We ran rev-vdW-DF2 on Hf1 In1 S2 (P63/mmc, hexagonal) (remark: the magnetic order is undecided) and found that its net magnetization is 0.04 μB per atom.
When Bi8 F6 Si1 (P1, triclinic) is calculated with DFT-r2SCAN, the E_form is -1.53 eV per atom.